amorphous InGaZnO4, O atom (bonded to 1 In, 1 Ga and 2 Zn; 2.60 Å from the defect) at interstitial H (charge +1; as a hydroxyl; nearest metals Zn at 2.5 Å, Ga at 2.5 Å, In at 2.6 Å, Zn at 2.6 Å and In at 2.9 Å) / LAK on r2SCAN geometries (remark: such values missed their lab check; a learned potential made the glass; includes a lasting rearrangement of the glass) / ¹⁷O quadrupolar coupling constant C_Q 1.97 MHz